Simulation summary

bare TiN(100), reaction Hf(MeCp)2Me2 → C14H19Hf* + H* (by C-H scission, on the surface's metal atoms; Hf(MeCp)2Me2 = dimethylbis(methylcyclopentadienyl)hafnium), 1.78 nm² cell by r2SCAN+rVV10 (remark: this method missed its lab check on barriers) -> activation barrier from the adsorbed state 1.47 eV, apparent barrier (transition state vs. separated reactants) 0.24 eV